formula & symmetry & case & theory & remark & me* [m0] & measured \\
\hline
Ta2O5 & Pmmn & -1.5% biaxial strain in the (010) plane, other dimensions held & GGA-PBEsol & - & 0.40 & - \\
rhombohedral CaSnSe2 & R-3m, no. 166 & +1.5% biaxial strain in the (11-20) plane & GGA-PBE & - & 0.20 & - \\
WMoS4 & R3m & +1% biaxial strain in the (0001) plane & LDA & - & 0.65 & - \\
WMo3Se4Te4 & Imm2 & +2.25% biaxial strain in the (010) plane & rVV10 & - & 0.66 & - \\
orthorhombic BaPbZr2O6 & Pmm2, no. 25 & - & PBE+SOC & - & 1.00 & - \\
hexagonal TiSiC2 & P6_3mc, no. 186 & -0.8% biaxial strain in the (11-20) plane & GGA-PBE & doubtful & 0.68 & - \\
trigonal Al2PAs & P3m1, no. 156 & on the lattice of Ga2PAs & GGA-PBE & - & 0.41 & - \\
AlB3N4 & Imm2 & at 1 GPa & GFN1-xTB (tight binding) & doubtful: it relaxed to a cell whose proportions differ from the given one's by over 8% & 1.32 & - \\
CdInAlO4 & R3m & - & GGA-PBEsol & - & 0.22 & - \\
Zr2SnPtS8 & C2/m & +1.2% biaxial strain in the (100) plane & GFN1-xTB (tight binding) & doubtful: the gap is so narrow that the bands may be inverted & 0.53 & - \\
tetragonal BaSrHf2O6 & P4/mmm, no. 123 & +1.6% biaxial strain in the (110) plane & GGA-PBE & - & 0.46 & - \\
monoclinic Mg2Zn3O5 & Cm, no. 8 & -1.2% biaxial strain in the (001) plane & r²SCAN & - & 0.28 & - \\
orthorhombic HfSiO4 & Ima2, no. 46 & +1% uniaxial strain along [100] & r²SCAN & - & 0.79 & - \\
monoclinic MgZnO2 & Pm, no. 6 & -1.5% biaxial strain in the (001) plane & GGA-PBE & - & 0.27 & - \\
tetragonal NaLaHf2O6 & I-42m, no. 121 & - & GGA-PBEsol & doubtful & 1.24 & - \\
La2ZnSnO6 & P4/mmm & - & GGA-PBEsol & - & 0.73 & - \\
orthorhombic SnGeC14 & Amm2, no. 38 & - & GFN1-xTB (tight binding) & - & 0.67 & - \\
monoclinic Ge4SSe7 & C2, no. 5 & - & TPSS & - & 1.17 & - \\
monoclinic In3SbS2Se4 & Cm, no. 8 & - & LDA & doubtful & 0.11 & - \\
wurtzite SiC & - & - & GGA-PBE & - & 0.36 & SiC (α, P63mc): electron mass = 0.6 m_e (averaged effective mass) \\
monoclinic TaVO5 & P2_1/m, no. 11 & -3% uniaxial strain along [100], other dimensions held & r²SCAN & doubtful: the result may have an error that comes from the set-up or the analysis & 3.39 & - \\
BeSc2P2S & P-6m2 & - & GGA-PBE & - & 0.62 & - \\
tetragonal BaTiO2S & P4/mmm, no. 123 & - & PBE+U & - & 0.46 & - \\
trigonal SnSiO4 & P321, no. 150 & - & MS2 & - & 0.51 & - \\
tetragonal B2NP & P-4m2, no. 115 & - & WC & - & 0.25 & - \\
orthorhombic BaCaZr2O6 & Pmm2, no. 25 & - & GGA-PBEsol & - & 0.71 & - \\
orthorhombic Sn2S3Se & Imm2, no. 44 & -2.4% uniaxial strain along [100] & r²SCAN & - & 0.38 & - \\
orthorhombic Sr2BiTaO6 & Pmm2, no. 25 & - & LDA & doubtful & 0.96 & - \\
monoclinic TaNbO5 & Pm, no. 6 & +2.4% biaxial strain in the (010) plane & GGA-PBE & - & 0.80 & - \\
rhombohedral Sn2WSiO8 & R3m, no. 160 & at 2 GPa & r²SCAN & - & 0.73 & - \\
wurtzite SnC & P6_3mc, no. 186 & +1.5% biaxial strain in the (0001) plane, other dimensions held & GLLB-SC & - & 0.07 & - \\
trigonal Sc2Ga3AlN6 & P3m1, no. 156 & - & GGA-PBEsol & - & 0.42 & - \\